Simulation summary

Ca3Pt7Al2 in C2/m by r2SCAN → electronic DOS in a window of about ±0.4 eV centered on the Fermi energy 0.408 states/eV per atom
VW2MoSi8 in P4/mmm, Sb on the Si site (Sb(Si)) (next to 5 Si, 4 V and 1 W), site fraction 1/32 by r2SCAN → electronic DOS in a window of about ±0.4 eV centered on the Fermi energy 0.202 states/eV per atom
Y5ZrN6 in C2/m by r2SCAN → electronic DOS in a window of about ±0.4 eV centered on the Fermi energy 0.125 states/eV per atom
Ti2CoCuAl4 in R-3m by PBEsol → electronic DOS in a window of about ±0.4 eV centered on the Fermi energy 0.837 states/eV per atom
Ga4Sb3As in Cm by PBEsol → electronic DOS in a window of about ±0.4 eV centered on the Fermi energy 0.055 states/eV per atom, formation energy referenced to the P63mc phases of GaAs and GaSb 22.87 meV per atom
Ti6CO2 in Pnnm, neutral Ti vacancy (VTi) (site 1 of 2), simulation box of 36 atoms by HSE06 → electronic DOS in a window of about ±0.4 eV centered on the Fermi energy 0.457 states/eV per atom
Mg2La3In in C2/m, Sn substituting for In, 1 in 4 by HSE06 → electronic DOS in a window of about ±0.4 eV centered on the Fermi energy 0.743 states/eV per atom
Ni6AuIn3Sn2 in Pmm2 by mBEEF → electronic DOS in a window of about ±0.4 eV centered on the Fermi energy 0.597 states/eV per atom
2H-TaSe2, Sb on the Se site (SbSe), x_Sb = 25% by r2SCAN+D3(BJ) → electronic DOS in a window of about ±0.4 eV centered on the Fermi energy 0.573 states/eV per atom
Hf2AsP in R3m, neutral As vacancy (VAs), simulation box of 52 atoms by r2SCAN → electronic DOS in a window of about ±0.4 eV centered on the Fermi energy 0.252 states/eV per atom
Pt4PdNi3Ge8 in Cm by PBEsol → electronic DOS in a window of about ±0.4 eV centered on the Fermi energy 0.293 states/eV per atom
Si4C3Ge in Pmn2_1 by HSE12s → electronic DOS in a window of about ±0.4 eV centered on the Fermi energy 0.100 states/eV per atom
ScHfN2 in P63/mmc, neutral B interstitial, 32-atom cell by vdW-DF → electronic DOS in a window of about ±0.4 eV centered on the Fermi energy 0.236 states/eV per atom
Mg14NbBi in P-6m2, neutral Mg vacancy (VMg) (next to 12 Mg), simulation box of 48 atoms by OFR2 → electronic DOS in a window of about ±0.4 eV centered on the Fermi energy 0.487 states/eV per atom
MoSn5 in I4/mcm, neutral Sn-on-Mo antisite (SnMo), simulation box of 24 atoms by PBEsol → electronic DOS in a window of about ±0.4 eV centered on the Fermi energy 0.453 states/eV per atom
Ca2Ni4PAs3 in P-4m2 by PBEsol → electronic DOS in a window of about ±0.4 eV centered on the Fermi energy 0.580 states/eV per atom
ZrRuCoGa in F-43m, Mn substituting for Co, 12.5% Mn by PBEsol → electronic DOS in a window of about ±0.4 eV centered on the Fermi energy 0.375 states/eV per atom, degree of spin polarisation around EF -27.82 %, M_tot per cell 1.643 μ_B, maximum local spin moment 1.920 μ_B
Fe5CoGe6 in P2/m, neutral Ge vacancy (VGe) (next to 2 Co and 4 Fe), simulation box of 24 atoms by r2SCAN+rVV10 → electronic DOS in a window of about ±0.4 eV centered on the Fermi energy 0.592 states/eV per atom, degree of spin polarisation around EF -16.51 %, M_tot per cell 24.16 μ_B, maximum local spin moment 2.478 μ_B
Hf5ZrC2N4 in P-3m1, neutral Hf vacancy (site 2 of 3), 36-atom cell by rev-vdW-DF2 → electronic DOS in a window of about ±0.4 eV centered on the Fermi energy 0.230 states/eV per atom
HfNbCS in P-6m2 by HISS → electronic DOS in a window of about ±0.4 eV centered on the Fermi energy 0.264 states/eV per atom
LaPdSi in P2_13, Ba on the La site (BaLa), x_Ba = 25% by SCAN+rVV10 (remark: doubtful: the average over energy may be far from the value at the Fermi level itself, and can even change the other way) → electronic DOS in a window of about ±0.4 eV centered on the Fermi energy 0.511 states/eV per atom
Nb3V2CN4 in P3m1, neutral Nb vacancy (Vac(Nb)) (site 3 of 3), simulation box of 40 atoms by optB88-vdW → electronic DOS in a window of about ±0.4 eV centered on the Fermi energy 0.360 states/eV per atom
Mg2VO4 in Fd-3m by LDA → electronic DOS in a window of about ±0.4 eV centered on the Fermi energy 0.372 states/eV per atom, degree of spin polarisation around EF 99.23 %, maximum local spin moment 0.920 μ_B
Pd2Ge in P31m, Ag on the Ge site (AgGe) (site 2 of 2), site fraction 1/9 by r2SCAN → electronic DOS in a window of about ±0.4 eV centered on the Fermi energy 0.308 states/eV per atom
Ti3AlC in R-3m, S on the C site (SC), site fraction 1/7 by r2SCAN+D3(BJ) → electronic DOS in a window of about ±0.4 eV centered on the Fermi energy 0.746 states/eV per atom
Fe3Co8NiPd in Cm by SCAN+rVV10 → electronic DOS in a window of about ±0.4 eV centered on the Fermi energy 0.698 states/eV per atom, degree of spin polarisation around EF -62.18 %, maximum local spin moment 2.950 μ_B
Sr3PtSn3 in P-1, La on the Sr site (LaSr) (15-fold site), site fraction 1/12 by TASK (remark: doubtful: the average over energy may be far from the value at the Fermi level itself, and can even change the other way) → electronic DOS in a window of about ±0.4 eV centered on the Fermi energy 0.332 states/eV per atom
Y8BiTe4Se3 in R-3m by BEEF-vdW → electronic DOS in a window of about ±0.4 eV centered on the Fermi energy 0.488 states/eV per atom
Ag2In3Bi in Fmm2 by HSE06 → electronic DOS in a window of about ±0.4 eV centered on the Fermi energy 0.365 states/eV per atom
1T-SiTe2 in P-3m1 by r2SCAN+D3(BJ) (remark: doubtful) → electronic DOS in a window of about ±0.4 eV centered on the Fermi energy 0.348 states/eV per atom
BaV2P2 in I4/mmm, S substituting for P, 1 in 10 by HSE03 → electronic DOS in a window of about ±0.4 eV centered on the Fermi energy 0.512 states/eV per atom
HfZrAl4 in F-43m, neutral Hf vacancy (VHf), simulation box of 24 atoms by r2SCAN → electronic DOS in a window of about ±0.4 eV centered on the Fermi energy 0.386 states/eV per atom